First-principles data

crystal, case, functional, remark, result
clean AlN(0001)-2×2 with Al adatoms, "reaction H2O(g) → OH* + H* (dissociative adsorption; OH goes to the Al rest atom and H to the Al adatom) at an adatom and the nearest rest atom (bare Al and bare Al), 1.00 nm² cell", rev-vdW-DF2//r2SCAN+rVV10, r2SCAN+rVV10 missed its lab check on barriers, activation barrier (from the adsorbed state) 0.28 eV; transition-state energy (relative to the separated reactants) -1.39 eV; reverse barrier 1.19 eV
the reaction CH3CH2CH2CH3* → CH3CH2CH2CH2* + H* on Ru(0001), -, rev-vdW-DF2, this method missed its lab check, activation barrier from the adsorbed reactant 0.64 eV; energy of the transition state relative to the gas-phase reactant 0.11 eV
a Ge dangling bond (backed by two Si and one Ge) near the interface of SiO2 on relaxed Si0.5Ge0.5(001), "0.5 Å into the Si0.5Ge0.5 from interface 2, total charge 0, reaction: Ge• + H2 → Ge-H + H", HSE06, "one path at one site in one model; the released atom ends up bonded, not free; this method missed its lab check", reverse barrier 1.02 eV
alpha-cristobalite SiO2 (101) surface carrying 4.9 × 10¹⁴ single silanols/cm², "band of the Hf-Cl stretch of Cl bonded to Hf (the lower in wavenumber of 2 such; one mode per cell) at the reacting site after the step O-HfCl3* + N2H4 → O-HfCl2(NHNH2)* + HCl (earlier: HfCl4 binds at O-H and loses Cl as HCl), 1.6 nm² cell", PBEsol, "not checked against measurements; the product may have lower forms; less sure, as it couples to atoms that were held; rough, from few k-points", "infrared intensity (per cell, summed over both in-plane directions) 170 km/mol"